| compound | space group | case | method | remark | result |
|---|---|---|---|---|---|
| ZnVF5 | No. 15 | F-site O (O_F) (site 1 of 3), 5% O | DFT-r2SCAN | - | net magnetic moment of the simulation cell (spin only) 7 μ_B; largest local spin magnetic moment μ_spin 1.626 μ_B |
| RbKFe2Se4 | C2 | - | TPSSh | - | calculated largest eigenvalue gap in the neighborhood of the Fermi level 1.618 eV; calculated energy gap between occupied and unoccupied states 1.618 eV; largest local spin magnetic moment μ_spin 3.443 μ_B |
| UNi4Zn | F-43m | Co substituting for Ni, 1 in 16 | MACE-MPA-0 (machine-learned potential) | - | substitution energy 0.30 eV |
| Gd2CCl | No. 166 | - | PBEsol+SOC | - | density of states within about 0.2 eV of the Fermi energy 0.468 states/eV per atom; largest local spin magnetic moment μ_spin 6.785 μ_B; magnitude of the largest atomic orbital magnetic moment 0.033 μ_B |
| hexagonal LiO | P63/mmc | Cu substituting for Li (site 2 of 2), 6.25% Cu | DFT-r2SCAN | - | a 3.161 Å; lattice constant c 8.320 Å; average distance from the dopant site to its 6 nearest neighbors 2.016 Å; relative variation of the volume per atom 7.414 % |
| ZrTa2Al4 | No. 139 | (1 0 1) facet, 8.4 Å film | DFT (LDA) | doubtful: it includes the strain energy of another functional's geometry | surface energy γ 2.16 J/m^2 |
| Y3In3Ga2N8 | No. 6 | neutral In-site vacancy (V_In) (site 3 of 3), 32-atom cell | DFT-r2SCAN | - | net magnetic moment of the simulation cell (spin only) 3 μ_B; largest local spin magnetic moment μ_spin 0.742 μ_B |
| Fe5Al2 | R-3m | (0001) surface, 11.6 Å film | DFT-PBEsol | - | workfunction 4.11 eV |
| Sc2InAlN4 | No. 65 | neutral Al antisite on the In site (Al_In), 48-atom cell, from the pure elements | DFT-PBEsol | - | formation enthalpy -2.48 eV |
| Co2N | No. 58 | - | OFR2 | - | density of states within about 0.4 eV of the Fermi energy 0.922 states/eV per atom |
| Nb2AlSb3 | No. 115 | - | DFT-r2SCAN | - | a 3.834 Å; lattice constant c 8.363 Å |
| CsGaBiH | P3m1 | (11-20) surface, 13.6 Å film | MGGAC | - | VBM depth below vacuum 3.95 eV |
| YCu3Ga2 | No. 194 | neutral Cu-site vacancy (V_Cu) (12-fold site), 36-atom cell, from the pure elements | DFT-r2SCAN | - | formation enthalpy 1.25 eV |
| ZrSn3S8 | No. 164 | S-site Se (Se_S) (site 4 of 4), 1 in 24 | Hartree-Fock | - | calculated largest eigenvalue gap in the neighborhood of the Fermi level 7.991 eV; calculated energy gap between occupied and unoccupied states 7.991 eV |
| BaAg2GeSSe3 | P1 | neutral Se-on-S antisite, 32-atom cell | DFT-r2SCAN | - | average outward displacement of the defect's nearest neighbors 0.078 Å; maximum host-atom displacement Δr_max 0.105 Å |
| TaTe5 | Cmcm | sheet, 2 layers | r2SCAN+D3(BJ)-ATM | - | density of states within about 0.2 eV of the Fermi energy 0.424 states/eV per atom |